DFT results

Calculations on PbHg2S3 (Cc, No. 9) (keeping the CdHg2S3 lattice) with GGA-PBEsol (remark: doubtful: a control may not isolate what it is meant to, or may not be quite as described) yield a theoretical band gap of 1.20 eV.

As measured, unstrained Cu3N (anti-ReO3, Pm-3m) has an optical gap of 1.92 eV (UV-vis absorption). Calculations on anti-ReO3 copper nitride (under uniaxial strain of +1.5% in the [111] direction) with CAM-B3LYP yield a theoretical band gap of 3.65 eV.

Calculations on ZnPbP2 (I-42d) with WC yield a theoretical band gap of 0.00 eV.

Calculations on In2Ga4NP4As (P1) with LC-ωPBE yield a theoretical band gap of 5.76 eV.

With DSH, we obtain for argyrodite Li6PO5Cl a theoretical band gap of 9.44 eV.

Experiment gives unstrained CdS (P63mc) a band gap of 2.4 eV (295 K). Calculations on cadmium sulfide (R3m, No. 160) (under biaxial strain of +2.25% in the (0001) plane) with DFT-LDA yield a theoretical band gap of 1.10 eV.

Experimentally, Kr (solid) at ambient pressure has a band gap of 11.6 eV (direct). With HSE06+D3, we obtain for krypton (Pm-3n, No. 223) (at a pressure of 3 GPa) a theoretical band gap of 8.46 eV.

With B3PW91, we obtain for CdZn4S4Se (R3m, No. 160) a theoretical band gap of 2.12 eV.

Calculations on Rb4AuBr3 (Cmmm) with r²SCAN yield a theoretical band gap of 3.72 eV.

Calculations on barium carbonate (R32, No. 155) with DD-PBE0 yield a theoretical band gap of 7.93 eV.

Calculations on MgCdB4C4 (P2/m, No. 10) with r²SCAN yield a theoretical band gap of 0.93 eV.

Calculations on Cd5Cu (P-3m1, No. 164) (keeping the Ag5Cu lattice) with optB88-vdW yield a theoretical band gap of 0.00 eV.